First-principles data

gas-phase reaction Ta(tBu)F4 → TaF4 + tBu / a collision-limit estimate on r2SCAN-D4//PBE0-D3(BJ) (remark: not checked against measurements) / log10 k∞ (s⁻¹), upper bound, 200 °C -5.7 / log10 k∞ (s⁻¹), upper bound, 300 °C -1.3 / log10 k∞ (s⁻¹), upper bound, 400 °C 1.8
gas-phase reaction ZnMe2(NMe3) → ZnMe2 + NMe3 / a collision-limit estimate on CCSD(T)//PBE0-D3(BJ) (remark: not checked against measurements) / log10 k∞ (s⁻¹), upper bound, 200 °C 11.9 / log10 k∞ (s⁻¹), upper bound, 300 °C 12.8
gas-phase reaction LaF → La + F / a collision-limit estimate on r2SCAN-D4//PBE0-D3(BJ) (remark: not checked against measurements; spin-orbit coupling is treated only roughly; a ground state's spin is unsure) / log10 k∞ (s⁻¹), upper bound, 200 °C -57.2 / log10 k∞ (s⁻¹), upper bound, 300 °C -44.5 / log10 k∞ (s⁻¹), upper bound, 400 °C -35.6
gas-phase reaction Hf(nPr)Cl3 → HfCl3 + nPr / a collision-limit estimate on r2SCAN-D4//PBE0-D3(BJ) (remark: not checked against measurements) / log10 k∞ (s⁻¹), upper bound, 200 °C -12.2 / log10 k∞ (s⁻¹), upper bound, 300 °C -6.7 / log10 k∞ (s⁻¹), upper bound, 400 °C -2.8